First-principles data

Crystal & Symmetry & Theory & Energy of mixing from NaMgAs and NaZnAs in the P4/nmm structure [meV/atom] \\
\hline
Na2MgZnAs2 & P-4m2, #115 & LDA & -8.668 \\